Simulation summary

| compound | method | Sn-H distance (new bond in the first product) [Å] | Sn-H Mayer bond order (new bond in the first product) | Hirshfeld charge on the Sn in the first product [e] | B-N distance (new bond in the second product) [Å] | B-N Mayer bond order (new bond in the second product) | Hirshfeld charge on the B in the second product [e] |
|---|---|---|---|---|---|---|---|
| gas-phase metathesis reaction Sn(N(CH₃)₂)4 + BH₃ ⟶ SnH(N(CH₃)₂)3 + BH₂N(CH₃)₂ | ωB97X-D3(BJ) | 1.71 | 0.94 | 0.60 | 1.39 | 1.45 | 0.10 |